First-principles data

At the DFT-r2SCAN level, Sr₂Mg₁₇ (No. 166) shows a bare intraband plasma frequency ħω_p of 3.99 eV, a minimum principal-axis bare plasma energy ħω_p,min of 3.90 eV, a first (lowest) plasmon energy of 10.25 eV, a plasmonic quality factor −ε_1/ε_2 at 633 nm of 1.5, a solar-weighted absorptance of an optically thick sample of 19 % and a light transmittance τ_v of a 10 nm layer of 24 %. According to DFT-r2SCAN, ordered Ba₀.₂₅Ca₀.₇₅Mg (No. 123) has a CIELAB lightness L* of 80, an a* of -2, a color parameter b* of 0.00 and a colour coordinate C* (CIELAB) of 2. At the DFT-r2SCAN level, Y3Mg8 (R-3m) shows a formation enthalpy of -0.08 eV atom⁻¹. According to DFT-r2SCAN, Pd₈CuSb₂ (No. 71) has an atomic volume of 16.1 A^3/atom. At the DFT-r2SCAN level, Zr5Fe2Pd (I4/mcm) shows a Zr 4d partial density of states at the Fermi level per eV per Zr atom of 0.94, a Fe 3d partial density of states at the Fermi level per eV per Fe atom of 0.74 and a Pd 4d partial density of states at the Fermi level per eV per Pd atom of 0.19. At the DFT-r2SCAN level, Sc₄AgAl₃ (No. 139) shows a Re(ε) at 633 nm of -2.7 and an imaginary part of the dielectric function at 633 nm of 22. At the DFT-r2SCAN level, MgNi₄Si₆ (No. 121) shows an average interband ε₂ between 800 and 2500 nm of 44. At the DFT-r2SCAN level, Gd₂ReB₆ (No. 55) shows an atomic volume of 11.0 A^3/atom. According to DFT-r2SCAN, Zn₂As₂O₇ (zinc pyroarsenate) (No. 15) has an electron mass 17° off the [101̄] direction of 0.32 m0, an electron effective mass m_e* along the b direction of 0.34 m0 and an electron mass 22° off the [101] direction of 0.35 m0. At the r2SCAN+rVV10 level, WP₄O₁₃ (No. 2) shows a hole effective mass at 15° from [101̄] of 7.7 m0, a hole effective mass m_h* at 31° from [100] of 10 m0 and a hole mass m_h at 18° off the b-axis of 28 m0. At the r2SCAN+U level, NiW₃(PO₄)₆ (No. 1) shows a Ni 3d PDOS per atom integrated over occupied states of 8.1, an occupied Ni 3d band centre relative to the VBM of -2.43 eV, a W 5d PDOS per atom integrated over occupied states of 3.2, an occupied W 5d band centre relative to the VBM of -6.24 eV, a P 3p PDOS per atom integrated over occupied states of 1.0 and an occupied P 3p band centre relative to the VBM of -6.83 eV. At the DFT-r2SCAN level, Ca2Pd6As (R-3m) shows a theoretical band gap of 0.00 eV. According to r2SCAN+U, KMnO₂ (No. 11) has a K 3p PDOS per atom integrated over occupied states of 5.9, an occupied K 3p band centre relative to the VBM of -12.79 eV, a Mn 3d PDOS per atom integrated over occupied states of 5.0, an occupied Mn 3d band centre relative to the VBM of -3.06 eV, an O 2p PDOS per atom integrated over occupied states of 5.1 and an occupied O 2p band centre relative to the VBM of -2.49 eV. At the DFT-r2SCAN level, SrNiSn (P4/nmm) shows a Ni 3d PDOS per atom integrated over occupied states of 9.0, an occupied Ni 3d band center relative to the Fermi level of -1.59 eV, a Sn 5s PDOS per atom integrated over occupied states of 1.6, an occupied Sn 5s band center relative to the Fermi level of -7.58 eV, a Sn 5p PDOS per atom integrated over occupied states of 3.6 and an occupied Sn 5p band center relative to the Fermi level of -2.39 eV. At the DFT-r2SCAN level, ScVAl (Imma) shows a size of the V NMR quadrupolar coupling C_Q of 3.06 MHz, a highest-frequency V NQR line of 0.595 MHz, an electric field gradient V_zz at Al of 2.90 ×10²¹ V/m², an asymmetry parameter of the electric field gradient at Al of 0.57, a size of the Al NMR quadrupolar coupling C_Q of 10.3 MHz and a highest-frequency Al NQR line of 2.92 MHz. According to r2SCAN+rVV10, LiUBr₆ (No. 15) has a first-neighbor distance r(U–Br) of 2.69 angstrom and a first-neighbor distance r(Li–Br) of 2.71 angstrom. At the DFT-r2SCAN level, Ce₂YN₃ (No. 71) shows a Re(ε) at 633 nm of 8.6 and an imaginary part of the dielectric function at 633 nm of 4.9. According to DFT-r2SCAN, Sc4RhCu2Zn (R-3m) has an atomic volume of 17.2 A^3/atom. At the DFT-r2SCAN level, Zr₃Co₈Ga (No. 160) shows a modulus of rigidity (G) of 44.9 GPa, an elastic modulus of 123 GPa, a Poisson ratio (ν) of 0.37, a crystallographic density D_x of 8.35 g cm⁻³, a bulk modulus (K) of 162 GPa and a universal elastic anisotropy (A_U) of 1.3. At the DFT-r2SCAN level, Ca3Ag4In4 (Immm) shows a Re(ε) at 633 nm of -5.9 and an imaginary part of the dielectric function at 633 nm of 15. According to r2SCAN+rVV10, Ga₂TeSeS (No. 9) has a m_e* at 4° from a of 0.26 m0, an electron effective mass m_e* along the b direction of 0.32 m0 and a m_e* at 4° from the ab-plane normal of 1.0 m0. At the DFT-r2SCAN level, Pt₅Cu₃ (No. 166) shows a ⟨q_Bader⟩(Pt) of -0.24 e and a ⟨q_Bader⟩(Cu) of 0.40 e. According to DFT-r2SCAN, Y₃CuGa₃Sn₂ (No. 189) has a CIELAB lightness L* of 80, an a* of -3, a color parameter b* of 0.00 and a colour coordinate C* (CIELAB) of 3. At the DFT-r2SCAN level, Ti₃Zn₅ (No. 139) shows a C_abs/V of a small sphere in water (400–700 nm) of 16 μm²/μm³ and a C_abs/V of a small sphere in water (700–1350 nm) of 5.0 μm²/μm³.